Within PBEsol, RhCu [Pm-3m] is found to have a density of states within about 0.2 eV of the Fermi energy of 1.422 states/eV per atom, an average Fermi velocity of 3.128 10⁵ m/s, a near-E_F spin polarization of -18.78 %, a modulus of rigidity (Hill average) of 49.21 GPa, a Young's modulus (Voigt–Reuss–Hill average) of 137.2 GPa and a C11 of 221.9 GPa.